Calculated properties

* orthorhombic bismuth metasilicate (Cmc2_1), Va(Si) (q = 0), μ_Si at the Si-rich limit: DFT-r2SCAN unrelaxed formation energy 15.43 eV, change of net moment 2 μB